Simulation summary

Formula & Symmetry & Functional & Remark & Theoretical VBM–CBM gap [eV] \\
\hline
AgIn$_{2}$AsS$_{2}$ & I-4m2 & HSE06 hybrid DFT & - & 0.8 \\
SrCuSn2Se4 & Cmcm & r2SCAN+rVV10 & - & 0.0 \\
Sm$_{3}$Os$_{4}$Ge$_{13}$ & Pm-3n & r2SCAN meta-GGA & 4f levels left out & 0.0 \\
Gd$_{2}$PuO$_{6}$ & Immm & HSE06 hybrid DFT & - & 1.5 \\
BiFeO4 & I41md & HSE06 hybrid DFT & - & 1.0 \\
MgAu$_{2}$F$_{12}$ & C2/c & HSE06 hybrid DFT & - & 4.1 \\
Rb$_{2}$PbO$_{2}$ & P-1 & HSE06 hybrid DFT & - & 2.7 \\
NiRh$_{2}$Ir$_{2}$ & Immm & r2SCAN meta-GGA & - & 0.0 \\
Rb$_{3}$LiPa$_{3}$S$_{8}$ & R-3m & r2SCAN+rVV10 & - & 0.5 \\
RbAgRhF$_{6}$ & P312 & HSE06 hybrid DFT & - & 1.5 \\
La3Ge2S8Cl & C2/c & r2SCAN meta-GGA & - & 2.6 \\
C$_{10}$H$_{16}$Cl$_{2}$N$_{4}$ & C2/c & HSE06 hybrid DFT & - & 5.6 \\
TlCdBr$_{2}$F & P2$_{1}$/m & HSE06 hybrid DFT & - & 4.2 \\
RaTi(AsO$_{4}$)$_{2}$ & C2/m & HSE06 hybrid DFT & - & 4.4 \\
BaPO3F & P21/c & HSE06 hybrid DFT & - & 7.3 \\
Nb$_{5}$Bi & Cmmm & r2SCAN meta-GGA & - & 0.0 \\
C$_{14}$H$_{12}$O$_{2}$S$_{2}$ & P-1 & HSE06 hybrid DFT & - & 4.2 \\
K$_{2}$Co(NO$_{2}$)$_{2}$Cl$_{2}$ & P-1 & HSE06 hybrid DFT & - & 3.5 \\
Ca$_{4}$BiNTe & Cmcm & r2SCAN+rVV10 & - & 0.9 \\
KMgAlF$_{6}$ & Imma & HSE06 hybrid DFT & - & 8.7 \\
YSe$_{2}$S & Cmcm & HSE06 hybrid DFT & - & 0.0 \\
Mn$_{2}$F$_{7}$ & C2/m & HSE06 hybrid DFT & - & 2.1 \\
Ra2Ru7O18 & P-1 & r2SCAN meta-GGA & - & 0.2 \\
CsScInTe$_{3}$ & P2$_{1}$/m & r2SCAN+rVV10 & - & 0.0 \\
ordered Mg$_{0.25}$Cd$_{0.75}$Te & Amm2 & HSE06 hybrid DFT & - & 1.9 \\
AgPb2TeO6 & R3 & HSE06 hybrid DFT & - & 0.4 \\
BaGaPaO$_{5}$ & C2/c & HSE06 hybrid DFT & - & 5.3 \\
ErPtAs & P6$_{3}$/mmc & HSE06 hybrid DFT & 4f levels left out & 0.0 \\
BP$_{3}$N$_{6}$ & P2$_{1}$/c & HSE06 hybrid DFT & - & 6.0 \\
Cs$_{3}$CaF$_{7}$ & Cm & HSE06 hybrid DFT & - & 2.9 \\
HoRh$_{3}$C & Pm-3m & r2SCAN meta-GGA & 4f levels left out & 0.0 \\
Sc4Sb2AsP & P2/m & r2SCAN meta-GGA & - & 0.0 \\